First-principles data

* cubic HfCuSn (F-43m, cubic): r2SCAN enthalpy of formation -0.2 eV atom⁻¹